AgHg2InSe3Te [Cm, #8] was studied in LC-ωPBE, where its volume equals 28.7 Å³/atom.
Within PBE0, GeN2OSi [Cm, #8] ((001)-plane biaxial strain: +1%) is found to have a calculated electronic band gap of 6.01 eV.
Within PET-MAD-S 1.6 (machine-learned potential), Pd2W [Immm, #71] ((001)-plane biaxial strain: +3%) is found to have a lowest q = 0 optical phonon frequency ν_opt (minus sign if imaginary) of 94.59 cm⁻¹.
Within GGA-PBEsol, C4Cr2SiTi [P3m1, #156] (remark: doubtful: the average over energy may be far from the value at the Fermi level itself, and can even change the other way) is found to have a D(E) averaged from about 0.2 eV below to about 0.2 eV above EF of 0.414 states/eV per atom.
AsBeK [P-6m2, #187] was studied in GW (G₀W₀@r2SCAN), where its calculated electronic band gap equals 2.02 eV.
Cd2SnTe2Se2 [P2] (at 6 GPa) was studied in B1WC, where its volume equals 27.1 Å³/atom.
Within GGA-PBEsol, antiperovskite CCo3Mg is found to have a net magnetic moment μ of 0.21 μ_B/atom.
PdSeSr2 [R-3m, #166] was studied in GGA-PBEsol (remark: without LO-TO splitting), where its highest Γ-point phonon frequency equals 159 cm⁻¹.
Within MACE-MPA-0 (machine-learned potential), WC-type NbN [P-6m2] (+2.4% shear strain between [11-20] and [0001]) is found to have a lowest q = 0 optical phonon frequency ν_opt (minus sign if imaginary) of 514.1 cm⁻¹.
Ge2La2Se [R-3m, #166] was studied in PET-OMat-S (machine-learned potential), where its volume equals 26.1 Å³/atom.
HgNi [Pm-3m, #221] was studied in r²SCAN, where its density equals 14.31 g cm⁻³, its average distance from each atom to its closest neighbor equals 2.694 angstrom, its lattice parameter a equals 3.110 angstrom and its ⟨dNN⟩ (Hg site, 8-fold coordination) equals 2.694 angstrom. Experiment gives HgNi (AuCu (L1_0) type, P4/mmm) a density of 15.4 g/cm³ (X-ray density, X-ray diffraction).
Cu2O [Pn-3m] was studied in rigid-ion Morse (force field) (remark: without LO-TO splitting), where its highest Γ-point phonon frequency equals 706 cm⁻¹. In the lab, it shows a highest zone-centre phonon of 79 meV (Γ4- (Γ15-) mode).
CdMg6S7 [R3m, #160] was studied in LDA (remark: doubtful: it includes the strain energy of another functional's geometry), where its formation energy per atom equals -1.39 eV/atom.
Within GGA-PBEsol, As2CrCuSr [F222, #22] is found to have a net magnetic moment μ of 0.59 μ_B/atom.
BaMgSe4Zr [P4/nbm, #125] was studied in HSE06, where its volume equals 32.6 Å³/atom.
Co3Si [P63/mmc, #194] (+2.4% [0001] uniaxial strain) was studied in HSE06, where its volume equals 10.1 Å³/atom.
NbNiCd [F-43m] was studied in GGA-PBEsol (remark: without LO-TO splitting), where its highest Γ-point phonon frequency equals 231 cm⁻¹.
Within HSE12s+SOC, Co2LaSi2Zr [P-3m1, #164] (biaxially strained by -3% in the (0001) plane, cell otherwise fixed) is found to have a calculated electronic band gap of 0.00 eV.
LaSn [Cmcm] was studied in GGA-PBEsol, where its D(E) averaged from about 0.2 eV below to about 0.2 eV above EF equals 0.828 states/eV per atom, its mean magnitude of the group velocity on the Fermi surface equals 3.244 10⁵ m/s, its direction-averaged Drude plasma frequency equals 2.871 eV and its direction-averaged ρλ equals 22.15 10⁻¹⁶ Ω m².
Nb10PbSn [C2/m, #12] was studied in GGA-PBEsol (remark: without LO-TO splitting), where its highest Γ-point phonon frequency equals 244 cm⁻¹.
AlBiCaO [P63mc, #186] was studied in HSE06, where its calculated smallest valence-to-conduction band gap at the same k-point equals 1.427 eV.
InV3 [Pm-3n, #223] was studied in MACE-MPA-0 (machine-learned potential) (remark: doubtful: the cell is unstable against strain in DFT), where its Hill-averaged shear modulus GH equals 31.74 GPa, its polycrystalline Young's modulus (Hill) equals 88.95 GPa, its stiffness matrix element C11 equals 187.4 GPa, its stiffness matrix element C12 equals 131.4 GPa, its stiffness matrix element C44 equals 34.51 GPa and its Poisson's ratio νH in the Hill approximation equals 0.401.
Within HSE06+BSE, ordered Hf0.75Ti0.25O2 [C2/m, #12] is found to have an Eb^exc of the direct-exciton ground state of 0.661 eV and a refractive index at λ = 589 nm from the Bethe–Salpeter equation of 2.223.
RbTlS [P3m1] was studied in PBEsol+D3, where its formation energy per atom equals -0.88 eV/atom.
Within r²SCAN, Bi2La2PSbY2 [P2/m, #10] ((100)-plane biaxial strain: +2.4%) is found to have a D(E) averaged from about 0.2 eV below to about 0.2 eV above EF of 0.113 states/eV per atom, a strain-induced change in total energy of 10.73 meV atom⁻¹ and a mean in-plane stress σ∥ (positive = tensile) of 2.229 GPa.
KPt2Se3 [R-3m, #166] (using the RbPt2Se3 cell parameters) was studied in HSE06, where its calculated smallest valence-to-conduction band gap at the same k-point equals 1.833 eV.
Ca2GeSnTe4 [P2/m, #10] was studied in B3LYP, where its calculated smallest valence-to-conduction band gap at the same k-point equals 2.071 eV, its Hill-averaged shear modulus GH equals 24.92 GPa, its polycrystalline Young's modulus (Hill) equals 61.33 GPa, its Poisson's ratio νH in the Hill approximation equals 0.231, its aggregate compressional wave velocity VP equals 3.813 km s⁻¹ and its transverse sound velocity vt of the polycrystalline aggregate equals 2.256 km s⁻¹.
Within r²SCAN, GeSi3TaW [P4mm, #99] is found to have a volume of 14.3 Å³/atom.
Within GGA-PBEsol, Al2CoNi2Rh3 [Fmmm, #69] is found to have a formation energy per atom of -0.42 eV/atom.
Within LDA, Cu2CdSiSTe3 [Cm] is found to have a formation energy per atom of -0.23 eV/atom.
Within GGA-PBEsol, B4Ni [R-3m, #166] ((0001)-plane biaxial strain: +1%) is found to have a calculated electronic band gap of 0.00 eV.
Within r²SCAN, ordered Sc0.5In0.5N [P4/nmm, #129] is found to have an orientationally averaged effective hole mass (harmonic average) of 0.508 m0.